First-principles data

AlB3N4, sheet by HSE06@PBE → electron affinity 1.28 eV
InP, thin (110)-oriented layer, about 8 Å thick, with Sb for the outermost P by BLYP → calculated band gap 0.67 eV
SnGeTe₂ (space group Cm), (010)-oriented surface, 6.4 Å film by DFT-PBE (remark: doubtful: it includes the strain energy of another functional's geometry) → surface energy 0.34 J/m²
Sn₂Ge₂S₃Te (space group Pm) by DFT (LDA) → mean electron effective mass 0.34 electron masses